DFT results

KLaSe₄ (P4/nbm); HSE06; theoretical least direct gap: 2.24 eV; theoretical band gap with spin-orbit coupling: 1.57 eV
La₂ZnO₄ (Cmce); HSE06; theoretical least direct gap: 3.12 eV; theoretical band gap with spin-orbit coupling: 3.12 eV
HgZnS₂ (R3m); HSE06; theoretical least direct gap: 1.39 eV; theoretical band gap with spin-orbit coupling: 1.38 eV
AgIn3As2Te2 (P-4m2); HSE06; theoretical least direct gap: 0.38 eV; theoretical band gap with spin-orbit coupling: 0.22 eV; density: 5.71 g/cm³; energy above competing phases: 12 meV/atom